- GaN (P63mc) with Y on 2.78% of the Ga sites (1.2×10²¹ cm⁻³), periodic array of neutral dopants, at the undoped r2SCAN lattice, no spin-orbit coupling: LAK on r²SCAN geometries (remark: not checked against measurements) electron–dopant scattering potential (rms matrix element × cell volume) for states 0.61 Å⁻¹ apart and 1.21 eV from the band edge 28 eV Å³